When the (C(O)–Ta(Hf)) defect complex in monoclinic HfO₂ (charge +2, spin 1/2, on the O site with 3 Hf at a mean 2.08 Å, about C1 symmetry, nucleus: Ta with 6 O at 1.98 to 2.19 Å and 1 C at 2.05 Å, part of the defect, 2.05 Å from the atom with the most spin) is calculated with r2SCAN on HSE06 geometries (remark: transition-metal guests' couplings missed their lab check; the orbital term is left out, and may be large; the isotropic part lacks core polarization; in a test radical the isotropic part was over 25% off the all-electron value), the dipolar hyperfine coupling constant of ¹⁸¹Ta (T in A∥ = a_iso + 2T) is -6.25 MHz.

We ran r2SCAN on HSE06 geometries on the (Al(Zr)–Ta(Zr)) defect complex in baddeleyite (ZrO₂) (charge -1, spin 1/2, about C1 symmetry, nucleus: Ta with 7 O at 2.02 to 2.23 Å, part of the defect and with the most spin) (remark: transition-metal guests' couplings missed their lab check; the orbital term is left out, and may be large; the isotropic part lacks core polarization; in a test radical the isotropic part was over 25% off the all-electron value) and found that its dipolar hyperfine coupling constant of ¹⁸¹Ta (T in A∥ = a_iso + 2T) is 57.8 MHz.

When Ga on Sn's site next to Ta on Sn's site in rutile SnO2 (P42/mnm) (charge +1, spin 1/2, about Cs symmetry, nucleus: Ta with 6 O at 1.90 to 2.06 Å, part of the defect, 4.83 Å from the atom with the most spin) is calculated with r2SCAN on HSE06 geometries (remark: transition-metal guests' couplings missed their lab check; the isotropic part lacks core polarization; in a test radical the isotropic part was over 25% off the all-electron value), the dipolar hyperfine coupling constant of ¹⁸¹Ta (T in A∥ = a_iso + 2T) is 0.07 MHz.

When Ta(Hf) in ordered Hf₀.₅Zr₀.₅O₂ (Pc) (polar orthorhombic phase, Hf and Zr in alternate (001) planes, charge 0, spin 1/2, about C1 symmetry, nucleus: Ta with 7 O at 2.03 to 2.27 Å, part of the defect and with the most spin) is calculated with DD-PBE0 on HSE06 geometries (remark: transition-metal guests' couplings missed their lab check; the orbital term is left out, and may be large; the isotropic part lacks core polarization), the dipolar hyperfine coupling constant of ¹⁸¹Ta (T in A∥ = a_iso + 2T) is -75.5 MHz.